Calculated properties

When Ba6Pd2P (Pnnm) is calculated with DFT-r2SCAN, the EFG tensor eigenvalue V_zz for P is -1.20 ×10²¹ V/m² and the η of the EFG at P is 0.75.
We ran r²SCAN+rVV10 on triclinic C18H12Cl2MnN6 (P-1) and found that its EFG tensor eigenvalue V_zz for Mn is -4.15 ×10²¹ V/m², its η of the EFG at Mn is 0.42, its unsigned quadrupole coupling constant (QCC) of Mn is 33.1 MHz and its highest-frequency Mn NQR line is 9.61 MHz.